Task: estimate the r2SCAN meta-GGA result for a neutral Al vacancy (site 2 of 2) in tetragonal InGa5Al2N8 (space group P-42m) (simulation box of 32 atoms).
Answer: total spin magnetic moment of the cell 3 μ_B and largest single-site spin moment (m_max) 0.575 μ_B